Calculated properties

1. Li3Sb [Fm-3m], -2.4% biaxial strain in the (111) plane: GLLB-SC electron effective mass 0.36 m0
2. Ni2InSb [Pmn21], -1.5% uniaxial strain along [001]: DFT-PBEsol average volume per atom 16.0 Å³/atom